Calculated properties

## Ag4GaIr3(SO4)8 in C2/m
HSE results
enthalpy of formation: -1.1 eV atom⁻¹

## Ba2LaInSe5 in Cmc21
r²SCAN+rVV10 results
enthalpy of formation: -2.0 eV atom⁻¹

## ScC in Pnma, No. 62
r²SCAN results
enthalpy of formation: -0.6 eV atom⁻¹

## cubic ZrPbO3
r²SCAN results
enthalpy of formation: -2.7 eV atom⁻¹

## YZn16Hf7O32 in C2/m
r²SCANh results
enthalpy of formation: -2.5 eV atom⁻¹

## Al2Ni5Fe in Pbam, No. 55
r²SCAN results
enthalpy of formation: -0.4 eV atom⁻¹

## Cu10Cd3Zn2Sn5S20 in C2
r²SCAN results
enthalpy of formation: -0.5 eV atom⁻¹

## TaSe7F48 in R-3, No. 148
HSE06+D3 results
enthalpy of formation: -1.8 eV atom⁻¹

## GaIn15Ag16Se16S16 in C2, No. 5
HSEsol results
enthalpy of formation: -0.5 eV atom⁻¹

## InNb4Ti in Cm, No. 8
r²SCAN results
enthalpy of formation: 0.0 eV atom⁻¹

## CdAg2SiTeS3 in Cm, No. 8
r²SCAN results
enthalpy of formation: -0.5 eV atom⁻¹

## Nb6Mg4O19 in I23, No. 197
r²SCAN+rVV10 results
enthalpy of formation: -2.8 eV atom⁻¹